First-principles data

Q: What does r2SCAN give for Ag₂ZnSnH₈ (P3m1)?
A: The mass density is 3.800 g cm⁻³, the average nearest-neighbor distance ⟨dNN⟩ is 1.690 angstrom, the cell length a is 4.753 angstrom, the lattice constant c is 9.109 angstrom and the mean Sn-site bond distance (CN = 4) is 1.737 angstrom.

Q: What does PBE+D3(BJ) give for AlB₃As₄ (P6̄m2)?
A: The mass density is 3.764 g cm⁻³, the average nearest-neighbor distance ⟨dNN⟩ is 2.077 angstrom, the cell length a is 3.596 angstrom, the lattice constant c is 14.14 angstrom and the mean As-site bond distance (CN = 3) is 2.077 angstrom.